{"compound": "Ti3Cu4In2", "space_group": "P-3m1", "method": "r²SCAN", "average Bader volume of Ti [Å^3]": 11.8, "average Bader volume of Cu [Å^3]": 15.8, "average Bader volume of In [Å^3]": 19.4}
{"compound": "K2CuP3S9", "space_group": "P21/c", "method": "r2SCAN+rVV10", "hole effective mass at 2° from the a* axis [m₀]": 4.1, "hole mass 2° off the c-axis [m₀]": 9.2, "b-axis hole effective mass [m₀]": 14}
{"compound": "NbNiGe2", "space_group": "P4/nmm", "method": "r²SCAN", "zz component of the Nb electric-field-gradient tensor in its principal axis system [×10²¹ V/m²]": -3.75, "asymmetry parameter of the electric field gradient at Nb": 0.00, "Nb quadrupolar coupling magnitude [MHz]": 29.0, "highest nuclear quadrupole resonance frequency of niobium [MHz]": 4.83, "zz component of the Ni electric-field-gradient tensor in its principal axis system [×10²¹ V/m²]": 1.79, "asymmetry parameter of the electric field gradient at Ni": 0.00}
{"compound": "LaAg(SO4)2", "space_group": "P-1", "method": "r2SCAN + SOC", "valence-band spin-splitting energy [meV]": 0.00, "k-linear spin-splitting coefficient of the valence band [eV Å]": 0.00, "spin splitting of the conduction band [meV]": 0.00, "CB spin-splitting coefficient α [eV Å]": 0.00}
{"compound": "NiPSe", "space_group": "P213", "method": "r²SCAN", "average Bader charge of Ni [e]": 0.34, "average Bader charge of P [e]": -0.01, "average Bader charge of Se [e]": -0.32}
{"compound": "gamma-Ni2Zn11", "method": "r²SCAN", "zz component of the Ni electric-field-gradient tensor in its principal axis system [×10²¹ V/m²]": -1.03, "asymmetry parameter of the electric field gradient at Ni": 0.00, "Ni quadrupolar coupling magnitude [MHz]": 4.02, "highest nuclear quadrupole resonance frequency of nickel [MHz]": 2.01}
{"compound": "CaFePoO6", "space_group": "P-31c", "method": "r2SCAN+U", "cell volume per atom [Å³/atom]": 13.4}
{"compound": "Ti3NiSi3", "space_group": "C2/m", "method": "r²SCAN", "average Bader charge of Ti [e]": 1.32, "average Bader charge of Ni [e]": -1.04, "average Bader charge of Si [e]": -0.97}